Calculated properties

rMGGAC gives a sheet of AsP (P2/m) (1 layer) an electron affinity χ of 3.76 eV.
r2SCAN predicts that Ga5AlN3As3(10-10) (P31m) (10.7 Å thick) has an electron affinity χ of 4.32 eV.
WC gives the (010) surface of Ga2Ti2O7 (P21/c) (14.7 Å film) an electron affinity χ of 4.08 eV.
HSE06 predicts that the (110) surface of Zn3S2Se (Cmc21) (3.8 Å film) has an electron affinity χ of 2.78 eV.
HSEsol gives a thin film exposing the (010) face of GaAl2N3 (roughly 14 Å in thickness, corresponding to a {110} face of the cubic parent) an electron affinity χ of 2.88 eV.
PBEsol gives Cs2TeCl4Br2(100) (I4/mmm) (15.1 Å thick) an electron affinity χ of 4.00 eV.
LDA predicts that a 2D sheet of Sn4PtS10 (C2/m) (2 ML) has an electron affinity χ of 5.12 eV.
r2SCAN predicts that ordered AlP0.4Sb0.6(11-20) (R3m) (8.3 Å thick) has an electron affinity χ of 4.14 eV.
PBEsol predicts that CdSe(001) (P42/mnm) (8.6 Å thick) has an electron affinity χ of 4.27 eV. In the lab, CdSe (wurtzite, P63mc) shows an electron affinity of 4.95 eV (300 K).
sX-LDA predicts that a sheet of In7GaSe8 (remark: doubtful) has an electron affinity χ of 4.58 eV.
r2SCAN predicts that the (101) surface of Sr2La4Sn3O2 (I4/mmm) (4.8 Å film) has an electron affinity χ of 2.12 eV.
HISS predicts that the (100) surface of Fr2AgAuCl6 (I4/mmm) (7.2 Å film) has an electron affinity χ of 4.58 eV.
r2SCAN+SOC predicts that ordered Ga1.5Al0.5NP(11-20) (R3m) (3.5 Å thick) has an electron affinity χ of 3.18 eV.
r2SCAN+SOC gives HgBiAs(11-20) (P3m1) (6.1 Å thick) an electron affinity χ of 3.93 eV.
r2SCAN predicts that Fr2PdBr6(111) (Fm-3m) (6.2 Å thick) has an electron affinity χ of 5.05 eV.
HISS predicts that the (101) surface of AuGaSe2 (I-42m) (15.4 Å film) has an electron affinity χ of 4.21 eV.